DFT results

[r2SCAN] monoclinic O11Pd4Sr4 [Pm, #6]: upper bound to the double-well depth of the polar distortion = 27.4 meV atom⁻¹, nonpolar reference energy per atom above the polar state = 27.4 meV atom⁻¹